Within rev-vdW-DF2//r2SCAN+rVV10, SnBr₄ adsorbed on hydroxylated α-cristobalite SiO₂(101) with 4.9 single Si–OH groups per nm² (coverage 0.61 per nm², intact) (remark: the same calculation in r2SCAN+rVV10 missed its lab check) is found to have an adsorption energy E_ads (negative = exothermic) of -0.46 eV.
Within r2SCAN+rVV10, HfCl₄(ads) on bare monoclinic-phase HfO₂(001) (coverage 0.95 per nm², intact) (remark: not checked against measurements; partly dissociated, with a bond stretched by over 18%; the surface is metastable, as it has a lower form; a bond of the surface opens) is found to have an adsorption energy E_ads (negative = exothermic) of -4.39 eV.
Within optB88-vdW//rev-vdW-DF2, Rh(acac)(cod) adsorbed on Rh(111) precovered with 1.3 acac per nm² (1.57 nm² cell, acac: acetylacetonate, cod: 1,5-cyclooctadiene) (remark: the same calculation in rev-vdW-DF2 missed its lab check on clean surfaces) is found to have an E_ads (negative if bound) of -2.54 eV and a weakening of adsorption relative to the clean surface (positive if weaker) of 0.20 eV.
SOCl2 adsorbed on β-Si3N4(0001) with 6.0 NH2 and 6.0 NH per nm² (coverage 0.67 per nm², intact) was studied in HSE06-D3//r2SCAN+rVV10 (remark: not checked against measurements), where its adsorption energy E_ads (negative = exothermic) equals -0.79 eV.